crystal	case	theory	remark	result
Cl-covered Si(001)-2×1 with rebonded SB steps	reaction PH3(g) + Cl* → PH2* + HCl(g) (exchange with a surface group; the two bonds swap partners) at a surface Si atom that is rebonded to a step, 4.73 nm² cell	r2SCAN+rVV10	not checked against measurements; a higher saddle may lie on the way; the saddle covers only a later part of the step	activation barrier relative to the adsorbed state 0.97 eV; TS energy vs. separated reactants 0.67 eV; reverse barrier from the adsorbed products 0.10 eV
(101) face of α-cristobalite (SiO2) bearing 4.9 OCH3 groups per square nanometer	reaction OMe* + SiMe3(NMe2) → NMe2* + SiMe3(OMe) (SiMe3(NMe2) = (dimethylamino)trimethylsilane), 1.63 nm² cell	rev-vdW-DF2//r2SCAN+rVV10	r2SCAN+rVV10 missed its lab check on barriers; a lower, reacted state exists	activation energy from the adsorbed state 1.84 eV